DFT results

Crystal & Space group & Case & experiment & Theory & Remark & Result \\
\hline
C10H6Te2 & P-1 & at 0.5 GPa & - & r2SCAN+D3(BJ) & - & hole mass (harmonic mean over directions) 1.554 m_e \\
anti-Ruddlesden–Popper Ca$_4$As$_2$O & - & under biaxial strain of -1.5% in the (100) plane & - & DFT-HSE06 & - & volume 22.2 Å³/atom \\
ZrV2WN2 & P4mm & - & - & DFT-PBEsol & - & volume 11.6 Å³/atom \\
GeAs2 & Pa-3 & - & GeAs2 (orthorhombic GeAs2 type, Pbam): band gap = 1.06 eV & TASK & - & theoretical band gap 0.00 eV \\
monoclinic TaSrH$_7$ & P2$_1$/m, #11 & - & - & DFT-r2SCAN & - & theoretical band gap 1.85 eV \\
tetragonal Pd$_2$Fe$_5$Cr & I4/mmm, #139 & keeping the CrFe$_5$Cu$_2$ lattice & - & DFT-PBEsol & doubtful & mean distance to the nearest neighbour 2.412 Å; mean distance from the Pd site to its 12 nearest neighbours 2.552 Å \\
tetragonal Ga$_4$Ag$_5$ & I4/mmm, #139 & - & - & DFT-PBEsol & - & formation energy -0.02 eV/atom \\
rhombohedral Pb$_3$MgS$_3$Se & R3m, #160 & under biaxial strain of +4.5% in the (0001) plane & - & DFT-PBEsol & - & onset of strong absorption (10 per μm) 1.770 eV; reflectance at 589 nm 47.20 %; refractive index at 589 nm 5.249; extinction coefficient at 589 nm 0.846; refractive index at 193 nm 1.243; extinction coefficient at 193 nm 1.595 \\
cubic Heusler Mn$_3$Ge & Fm$\bar{3}$m, #225 & - & - & SevenNet-l3i5 (machine-learned potential) & - & formation energy -0.12 eV/atom \\
trigonal Zr$_2$MoSe$_3$Te$_3$ & P3m1, #156 & - & - & DFT (LDA) & - & density of states within about 0.2 eV of the Fermi level 0.451 states/eV per atom \\
CrMn2Fe & Fm-3m & - & - & DFT-r2SCAN & doubtful & theoretical band gap 0.00 eV \\
tetragonal Au$_2$K$_3$Br$_5$ & I4/mmm, #139 & - & - & DFT-HSE06 & - & theoretical band gap 1.09 eV \\
NiAs-type SnIr & - & - & - & HSEsol & - & density of states within about 0.4 eV of the Fermi level 0.306 states/eV per atom \\
tetragonal Pd$_6$Si & P4/mmm, #123 & under 4 GPa pressure & - & r2SCAN+SOC & - & density of states within about 0.2 eV of the Fermi level 0.482 states/eV per atom \\
rhombohedral LaBaPSe & R3m, #160 & - & - & LAK & - & formation energy -1.99 eV/atom \\
trigonal ZrLiCsF$_6$ & P312, #149 & under biaxial strain of +1.5% in the (0001) plane & - & PET-MAD-S 1.6 (machine-learned potential) & - & energy relative to the unstrained cell 1.270 meV/atom; mean in-plane stress, positive in tension 0.721 GPa \\